1. AlIr$_6$Zr [#123], [001] axis strained uniaxially by -1%: PET-MAD-S 1.6 (machine-learned potential) strain energy per atom 1.210 meV per atom, applied uniaxial stress (σ > 0 for tension) -2.567 GPa
2. InTi$_4$N$_2$S [#187]: r²SCAN+SOC mean density of states in a window of roughly ±0.2 eV centred on E$_F$ 0.531 states/eV per atom